First-principles data

According to rVV10, C4Te6 [P21/c, no. 14] has a calculated minimum direct energy gap of 0.413 eV.